Computed values

At the r2SCAN level, Mg substituting for Ti (8-fold site) in Ti5NiSb3 (space group P63/mcm) (1 in 20) shows a lattice constant a of 8.156 Å, a lattice constant c of 5.467 Å, a mean distance from the doped site to its 8 nearest neighbours of 2.878 Å and a change in volume per atom of 0.890 %.
At the PET-OMat-S (machine-learned potential) level, CdInSbSe (space group R3m) shows an elastic constant C44 of 14.22 GPa, a Poisson's ratio (Hill average) of 0.306, a longitudinal speed of sound in a polycrystal of 3.351 km/s, a transverse speed of sound in a polycrystal of 1.773 km/s and an elastic Debye temperature of 183.2 K.
According to HSE06, MnMo5Ru2C4N4 (space group P3m1) (close pair) (remark: doubtful: it includes the strain energy of another functional's geometry) has an interaction energy of the pair (negative for attraction) of -1.055 eV.
At the PBEsol level, La3Ni4Si2 (space group C2/m) shows a volume of 18.9 Å³/atom.
At the HSE06 level, a (10-11) surface slab of Al (aluminum) (about 11 Å thick) shows a calculated band gap of 0.00 eV.
According to HSE06+D3, a 2D sheet of SrBi2O4 (space group R-3m) (1 layer) has a calculated band gap of 3.87 eV.
At the HSE06 level, the (001) surface of Pd3Cu2 (space group P4/mmm) (9.0 Å film) (remark: doubtful: it includes the strain energy of another functional's geometry) shows a surface energy of 1.44 J/m2.
At the PBEsol level, Pb2AlBiO6 (space group Fm-3m) (remark: doubtful: two programs disagree under PBEsol) shows a calculated band gap of 0.08 eV.